{"compound": "pyrite-type MgSe2", "space_group": "Pa-3", "system": "self-trapped hole", "method": "r2SCAN", "remark": "no self-trapped carrier was found", "trapping energy [eV]": 0.00}
{"compound": "cubic yttrium scandium oxide (YSc3O6)", "space_group": "Ia-3, #206", "system": "small hole polaron", "method": "r2SCAN", "trapping energy [eV]": 0.48, "level above valence band [eV]": 1.58, "distortion energy [eV]": 1.10}
{"compound": "Sc2Mo3O12", "space_group": "Pbcn", "system": "self-trapped hole", "method": "r2SCAN", "trapping energy [eV]": 0.63, "level above valence band [eV]": 1.59, "distortion energy [eV]": 0.96, "hopping barrier [eV]": 0.27}
{"compound": "monoclinic gallium aluminum nitride (GaAl3N4)", "space_group": "Pm, #6", "system": "small hole polaron", "method": "r2SCAN", "remark": "no self-trapped carrier was found", "trapping energy [eV]": 0.00}
{"compound": "orthorhombic Y4N2S3", "space_group": "Pnnm, #58", "system": "small electron polaron", "method": "r2SCAN", "remark": "no self-trapped carrier was found", "trapping energy [eV]": 0.00}
{"compound": "Zn2GaPN4", "space_group": "I-4", "system": "self-trapped hole", "method": "r2SCAN", "remark": "no self-trapped carrier was found", "trapping energy [eV]": 0.00}
{"compound": "rhombohedral KZn2(BO3)Cl2", "space_group": "R32, #155", "system": "small hole polaron", "method": "r2SCAN", "trapping energy [eV]": 0.42, "level above valence band [eV]": 1.00, "distortion energy [eV]": 0.58}
{"compound": "monoclinic calcium pyrovanadate", "space_group": "C2/m, #12", "system": "small electron polaron", "method": "r2SCAN", "trapping energy [eV]": 0.57, "level below conduction band [eV]": 1.36, "distortion energy [eV]": 0.79, "hopping barrier [eV]": 0.24}
{"compound": "monoclinic strontium yttrium tantalate", "space_group": "P2_1/c, #14", "system": "small electron polaron", "method": "r2SCAN", "trapping energy [eV]": 0.22, "level below conduction band [eV]": 1.08, "distortion energy [eV]": 0.86}
{"compound": "MgCdZn2Te4", "space_group": "I-42m", "system": "self-trapped hole", "method": "r²SCAN+rVV10", "remark": "no self-trapped carrier was found", "trapping energy [eV]": 0.00}
{"compound": "Li2HPO3·H2O", "space_group": "P21/c", "system": "self-trapped hole", "method": "r²SCAN+rVV10", "trapping energy [eV]": 1.37, "level above valence band [eV]": 3.87, "distortion energy [eV]": 2.50, "hopping barrier [eV]": 1.10}
{"compound": "MoN2", "space_group": "P63/mmc", "system": "self-trapped electron", "method": "r2SCAN", "remark": "no self-trapped carrier was found", "trapping energy [eV]": 0.00}
{"compound": "orthorhombic strontium scandate", "space_group": "Pnma, #62", "system": "small electron polaron", "method": "r2SCAN", "trapping energy [eV]": 0.01, "level below conduction band [eV]": 0.59, "distortion energy [eV]": 0.58}
{"compound": "monoclinic Na2Ga2GeO6", "space_group": "C2/m, #12", "system": "small hole polaron", "method": "r2SCAN", "trapping energy [eV]": 0.71, "level above valence band [eV]": 2.02, "distortion energy [eV]": 1.31}
{"compound": "Zn5TeSe4", "space_group": "I-4m2", "system": "self-trapped electron", "method": "r2SCAN", "remark": "no self-trapped carrier was found", "trapping energy [eV]": 0.00}
{"compound": "tetragonal indium aluminum antimonide (InAlSb2)", "space_group": "I-42d, #122", "system": "small electron polaron", "method": "r²SCAN+rVV10", "remark": "no self-trapped carrier was found", "trapping energy [eV]": 0.00}